Measurements on NaFeO2 (β, Pna21) find an ordered moment of 4.2 μB (for Fe, 290 K). At the DFT-PBEsol level, NaFeO2 [P41212] (started as P212121) (remark: not the ground state) shows a largest atomic spin magnetic moment of 3.585 μ_B and an E − E(P41212) of 0.00 meV atom⁻¹.